Computed values

When Nb on Hf's site next to a vacancy of O in monoclinic HfO2 (P21/c) (on the O site with 4 Hf neighbours at a mean 2.20 Å, net spin 1 μB at charge 0 and 2 μB at charge -1) is calculated with DFT-r2SCAN (remark: the host also self-traps holes; such energies were too low in their lab check), the vertical luminescence energy for valence-band hole capture, initial defect charge -1 is 3.08 eV and the vertical hole photoionization energy of the defect in charge state 0 is 4.58 eV. We ran DFT-r2SCAN on interstitial Zn in diamond cubic Si (Fd-3m) (net spin 1 μB at charge +1 and 0 μB at charge 0) (remark: such energies were too low in their lab check) and found that its E_em for electron capture at q = +1 (vertical, if radiative) is 0.37 eV, its vertical photoionization energy for electron emission from charge state 0 is 0.39 eV, its vertical luminescence energy for valence-band hole capture, initial defect charge 0 is 0.38 eV and its vertical hole photoionization energy of the defect in charge state +1 is 0.40 eV.